First-principles data

Crystal, Functional, Result
"P-for-Ge substitution at plane 3, site 4 (2 Ge + 2 Si coordination) in a-Ti0.50(Si,Ge)0.50-on-Si0.5Ge0.5 contact sample 1", "r2SCAN (VASP, relaxed)", impurity segregation energy from the bulk -0.18 eV; n-SBH change -0.487 eV; V_doped − V_undoped -0.981 Å3
"In in a void of the film (site 3, with 3 Ge and 3 Si as neighbours) at a contact of amorphous Ti0.50(Si,Ge)0.50 on Si0.5Ge0.5, sample 11", "PET-MAD (a learned potential, unrelaxed)", impurity segregation energy from the bulk 0.194 eV
"Mo Σ5(100) twist GB containing two vacancies (one at the expanded site, one at the compressed site)", PET-MAD (a learned potential), average segregation energy per defect -2.35 eV; grain-boundary energy γGB 2.29 J m⁻²; excess volume 0.242 Å
"Sb-for-Ge substitution at plane 5, site 3 (2 Ge + 2 Si coordination) in a-Ti0.50(Si,Ge)0.50-on-Si0.5Ge0.5 contact sample 2", "PET-MAD (a learned potential, unrelaxed)", impurity segregation energy from the bulk 0.083 eV
H3Si–GeH3 bond insertion by BF, "OrbMol (a learned potential, on PBE0 structures)", energy of the insertion transition state relative to the free reactants 95.11 kJ mol⁻¹; overall reaction energy -134.96 kJ mol⁻¹; singlet-triplet energy difference of the attacking reactant 262.59 kJ mol⁻¹
"N hopping along Sn(for Si⁰)-Ge(for Si³⁺)-S(for O) at a rough Si(001)/SiO2 interface (entry 19: Si-Si 2.35 Å, Si-O-Si 140°)", "r2SCAN (CP2K, relaxed)", "defect formation energy E_form, taking the atom in crystalline silicon as the reference 0.373 eV; migration barrier 1.06 eV"
chemisorbed oxygen on Pb(111) with +3% lattice strain, the mean of r2SCAN and BEEF-vdW, oxygen adsorption energy (θ = 1/4 ML) -1.44 eV; E_ads(O) from 1/4 to 1/2 ML -1.51 eV; energy of adsorption of additional oxygen from 1/2 up to 1 monolayer coverage -1.51 eV; perpendicular O vibrational frequency at 1/4 ML 235 cm⁻¹; energy of interchanging the first and second layers of the O-covered surface 0.00 eV per atom
"As for Si in plane 2 (site 1, with 4 Si as neighbours) at a contact of amorphous Ni0.50Si0.50 on Si, sample 3", a tunnelling model on HSE06 + SOC, log base 10 of the area-specific contact resistance in Ω cm² -9.22
oxygen on a monolayer of Mo on Ag on Au(111), the mean of r2SCAN and BEEF-vdW, oxygen adsorption energy (θ = 1/4 ML) -4.82 eV; work-function change Δφ at 1/4 monolayer -0.59 eV; energy of interchanging the first and second layers of the O-covered surface 1.3 eV per atom
the insertion of AlBr into H3Si-SiH3, "OrbMol (a learned potential, on PBE0 structures)", energy of the insertion transition state relative to the free reactants 136.05 kJ mol⁻¹; singlet-triplet energy difference of the attacking reactant 117.28 kJ mol⁻¹
"B jump along Si⁰–Si³⁺–O at Si(001)/SiO2 with interface roughness (entry 19, d_Si–Si = 2.35 Å, θ_Si–O–Si = 140°)", "r2SCAN (CP2K, relaxed)", "defect formation energy E_form, taking the atom in crystalline silicon as the reference 2.06 eV; migration barrier 2.25 eV"
expulsion of C2F4 from H3Si–CF2CF3, "OrbMol (a learned potential, on PBE0 structures)", ΔE‡ 2.249 eV; E_rxn 0.273 eV
oxygen on +3%-strained Re_ML/Ir(111), PET-MAD (a learned potential), oxygen adsorption energy (θ = 1/4 ML) -4.66 eV; E_ads(O) from 1/4 to 1/2 ML -4.53 eV; energy of adsorption of additional oxygen from 1/2 up to 1 monolayer coverage -3.90 eV; perpendicular O vibrational frequency at 1/4 ML 514 cm⁻¹
a (21-30) grain boundary in Ru with its tight atom taken out, "PET-MAD (a learned potential, grain ang: 18, relaxed ang: 14)", average segregation energy per defect -1.90 eV; grain-boundary energy γGB 1.68 J m⁻²; excess volume 0.297 Å
"B_Ge on the film side of the a-Ti0.50(Si,Ge)0.50/Si0.5Ge0.5 interface (site 11, coordinated by 6 Ti and 2 Si, sample 10)", HSE06 + SOC, impurity segregation energy from the bulk -0.783 eV; n-SBH change -0.0459 eV
"S substituting for Ge in plane 3 (site 5, 2 Ge and 2 Si neighbors) at the a-Ti0.50(Si,Ge)0.50/Si0.5Ge0.5 interface, wide sample 7", "PET-MAD (a learned potential, unrelaxed)", impurity segregation energy from the bulk -0.629 eV
Se_Si defect coordinated to 3 Ti and 3 Si at site 3 in plane 1 of Si/a-Ti0.50Si0.50 junction sample 23, "r2SCAN (VASP, relaxed)", impurity segregation energy from the bulk -2.42 eV; n-SBH change 0.0688 eV; V_doped − V_undoped 3.45 Å3
"B for Si in plane 3 (site 1, with 4 Si as neighbours) at a contact of amorphous Zr0.50Si0.50 on Si, sample 3", "a tunnelling model on r2SCAN (VASP, relaxed)", log base 10 of the area-specific contact resistance in Ω cm² -9.22
"substitutional Sb on Si site 3 of plane 3, with 4 Si nearest neighbors, in sample 4 of an amorphous Ni0.50Si0.50 contact to Si", "a tunnelling model on r2SCAN (our DFT code, on VASP's structure)", log base 10 of the area-specific contact resistance in Ω cm² -9.39
"O–Si(IV)–O pathway for silicon migration at the interface between (111) silicon and SiO2 at a strain of +5.0% (model A, around site 4, 124° and 127° Si–O–Si angles)", PET-MAD (a learned potential), "defect formation energy E_form, taking the atom in crystalline silicon as the reference 3.30 eV; migration barrier 1.24 eV"
oxygen adlayer on Th(111), r2SCAN (VASP), oxygen adsorption energy (θ = 1/4 ML) -5.62 eV; E_ads(O) from 1/4 to 1/2 ML -5.63 eV; energy of adsorption of additional oxygen from 1/2 up to 1 monolayer coverage -5.54 eV; perpendicular O vibrational frequency at 1/4 ML 346 cm⁻¹
atomic oxygen on the V(110) surface following a 300 L O2 exposure at 600 K, PET-MAD (a learned potential), adsorption energy E_ads of the final O adatoms -3.83 eV; mean adsorption energy of oxygen -5.49 eV
"S-doped Ru (10-13) GB (model 2, interstitial site 1)", PET-MAD (a learned potential), average segregation energy per defect 0.182 eV; excess volume 0.652 Å
"elementary O diffusion step along Si(0)–Si(+2)–O at entry 10 (2.37 Å Si–Si bond, 138° Si–O–Si angle) of the model A Si(001)–SiO2 boundary", PET-MAD (a learned potential), reaction energy ΔE for the diffusion step 5.32 eV; migration barrier 5.32 eV
Σ13(510) boundary in tungsten decorated with oxygen at interstitial void 1, "r2SCAN (our DFT code, on a learned potential's structure)", resistance-area product 1.527 fΩ m²
"substitutional In on Si site 4 of plane 4, with 4 Si nearest neighbors, in sample 3 of an amorphous Ti0.50Si0.50 contact to Si", r2SCAN, V_doped − V_undoped 8.09 Å3; E_res after dopant removal 0.0010 eV; magnitude of the residual volume change after removing the dopant 0.098 Å3
"N migration along the NH–Si⁴⁺–O path (NH replacing O) at the Si(110)/SiO2 interface under -1.2% strain (model A, around site 19, Si–O–Si angles of 139° and 147°)", PET-MAD (a learned potential), reaction energy ΔE for the diffusion step 0.998 eV; migration barrier 1.81 eV
"substitutional Sn on Si site 3 of plane 3, with 4 Si nearest neighbors, in sample 2 of an amorphous Co0.50Si0.50 contact to Si", "r2SCAN (VASP, relaxed, force limit: 0.01)", impurity segregation energy from the bulk -0.0746 eV; n-SBH change -0.0142 eV; V_doped − V_undoped 6.73 Å3
C hopping along Si²⁺-O-Si⁴⁺ at a rough Si(001)/SiO2 interface (across 26: Si-O-Si 159°), "r2SCAN (VASP, relaxed)", "defect formation energy E_form, taking the atom in crystalline silicon as the reference 4.09 eV; reaction energy ΔE for the diffusion step -0.323 eV; migration barrier 0.0032 eV"
"As migration along Ge–O–Si⁴⁺ (Ge substituting for Si²⁺) at the Si(111)/SiO2 interface under -5.0% strain (model A, across bridge 5, Si–O–Si angle 130°)", "HSE06 (CP2K, on a learned potential's structure, spin orbit: False)", "defect formation energy E_form, taking the atom in crystalline silicon as the reference 3.63 eV; reaction energy ΔE for the diffusion step 0.579 eV"
"arsenic diffusing via Si⁰–Si³⁺–O at the SiO2/Si(111) interface (model A, entry 30, Si–Si bond length 2.39 Å, Si–O–Si bond angle 136°)", PET-MAD (a learned potential), "defect formation energy E_form, taking the atom in crystalline silicon as the reference 2.43 eV; reaction energy ΔE for the diffusion step 1.79 eV"
W Σ7(123) GB with interstitial F at site 2, PET-MAD (a learned potential), average segregation energy per defect -3.78 eV; excess volume 0.635 Å